Calculated properties

Formula; Symmetry; Case; Theory; Remark; Surface energy per unit area [J m⁻²]
Sc₂Si₄V₃; P2₁/c; (3 0 2̄) facet; r2SCAN; -; 2.16
In₃Te₂; R3̄m; (011̄8) facet; r2SCAN+rVV10; -; 0.40
GaLiSe₆Si₂; Cc; (1 1 0) facet; r2SCAN; -; 0.24
Hf3SnO8; P-1; (112) surface; r2SCAN; -; 1.37
Ta₃W₂; I4/mmm; (1 0 7) facet; r2SCAN+rVV10; -; 3.37
Dy₂O₄Sr; Fd3̄m; (1 1 1) facet; r2SCAN; perhaps lowered by a distortion; 1.37
orthorhombic CoLa₂O₄; Cmce; (1 3 1) facet; r2SCAN; -; 1.04
GaLiS₄Zn₂; I4̄2m; (0 0 1) facet; r2SCAN; -; 0.74
InMg₁₆Sr₂; Cm; (0 1 0) facet; r2SCAN; -; 0.73
TlSn2Se3; P-3m1; (10-13) surface; r2SCAN+rVV10; perhaps lowered by a distortion; 0.33
ZnHPO4·H2O; P1; (012) surface; r2SCAN+rVV10; -; 0.54
BaS3; P-421m; (111) surface; r2SCAN+rVV10; -; 0.54
Mn₆Si₆Tm; P6/mmm; (202̄1) facet; r2SCAN; -; 1.92
Cu₇Zn₉; Pm3̄m; (2 1 0) facet; r2SCAN; -; 1.45
BaGa₂GeSe₆ (BGGSe); P1; (0 1 0) facet; r2SCAN; -; 0.35
Sn₂Y; Cmcm; (1 0 1) facet; r2SCAN; -; 0.93
Al₂Se₃ (aluminum selenide); Cc; (0 1 0) facet; r2SCAN; -; 0.42
B2 BeRh; -; (1 0 0) facet; PBEsol; -; 2.65
LaO₆RuSrZn; P2₁; (0 1 2) facet; r2SCAN; -; 1.35
BaSb₂Zn₂; Pnma; (1 0 1) facet; PBEsol; -; 0.53
N₂SrTi; P4/nmm; (0 0 1) facet; r2SCAN; -; 0.75
Y3ScS6; Pnnm; (110) surface; r2SCAN; -; 0.85
Ag₂MgSiTe₄; I4̄; (1 0 1) facet; r2SCAN; -; 0.30
TlGaSe2; I4/mcm; (110) surface; r2SCAN+rVV10; may be polar; 0.74
Mo₇Zr; Im3̄m; (3 2 1) facet; r2SCAN; -; 2.96
LiNbO3-type zinc metatitanate; -; (112̄6) facet; r2SCAN; -; 1.30
Fe₂Ga₃; P3̄m1; (011̄1) facet; r2SCAN; -; 1.38
FeO₂₄P₆Sb₃; R3; (0001) facet; r2SCAN+U; may be polar; 1.32
LiCd2InTe4; I-42m; (101) surface; r2SCAN+rVV10; -; 0.45
AlLa₂Pd₂; Immm; (2 1 1) facet; r2SCAN; -; 0.99
NiAs-type PtSn; P63/mmc; (10-10) surface; r2SCAN; -; 1.03
ordered Mg₀.₇₅Cd₀.₂₅Te; P4̄3m; (1 0 0) facet; r2SCAN+rVV10; -; 0.60